Simulation summary

formula & symmetry & method & remark & result \\
\hline
orthorhombic Ba$_3$Zn$_2$(BO$_3$)$_3$F & Pnma & r2SCAN & - & number of electrons in occupied 5p states per Ba atom 5.9; barycentre of the filled part of the Ba 5p band referenced to the valence band edge E$_v$ -10.82 eV; number of electrons in occupied 3d states per Zn atom 9.9; barycentre of the filled part of the Zn 3d band referenced to the valence band edge E$_v$ -4.46 eV; number of electrons in occupied 2p states per B atom 1.1; barycentre of the filled part of the B 2p band referenced to the valence band edge E$_v$ -4.40 eV \\
orthorhombic SrCa$_2$Zn$_4$ & Immm & r2SCAN & - & bare conduction-electron plasma energy E$_p$ 4.71 eV; smallest eigenvalue of the unscreened plasma frequency tensor 4.21 eV; energy of the lowest-lying plasmon 10.37 eV; localised surface plasmon Q factor (−ε$_1$/ε$_2$) for 633 nm light 1.6; solar absorptance at zero transmittance 27 %; T$_{vis}$ of a 10 nm film 45 % \\
MnFe3Si8 & P4/mmm & r2SCAN & - & resistivity–mean free path product along the worst axis 56.8 ×10⁻¹⁶ Ω m²; charge-current spin polarization P$_j$ -18 % \\
orthorhombic Ca$_2$CuZn$_5$ & Cmcm & r2SCAN & - & plasma frequency 4.45 eV; RMS Fermi velocity 5.75 ×10⁵ m/s; electrical resistivity times electron MFP 15.3 ×10⁻¹⁶ Ω m²; lowest plasma frequency ω$_p$ 3.59 eV; maximum plasma energy ħω_p 4.96 eV; ρλ along the most favorable axis 12.8 ×10⁻¹⁶ Ω m² \\
monoclinic KYBeF$_6$ & P2$_1$/m & r2SCAN & - & C$_{46}$ -5.1 GPa \\
orthorhombic Nd$_4$GaSbS$_9$ & Aea2 & HSE06 & 4f levels left out & computed band-gap energy 3.04 eV \\
LaPtAlN & P4/nmm & r2SCAN & - & magnitude of the Al quadrupole coupling constant 11.9 MHz; highest ν$_{NQR}$(Al) 3.57 MHz; electric field gradient V$_{zz}$ at N -2.45 ×10²¹ V/m²; N quadrupolar asymmetry parameter η$_Q$ 0.00; magnitude of the N quadrupole coupling constant 1.21 MHz; highest ν$_{NQR}$(N) 0.906 MHz \\
monoclinic MgZn$_3$F$_8$ & Cm & r2SCAN & - & ⟨V$_{Bader}$⟩(Mg) 4.6 Å^3; ⟨V$_{Bader}$⟩(Zn) 9.1 Å^3; ⟨V$_{Bader}$⟩(F) 14.9 Å^3 \\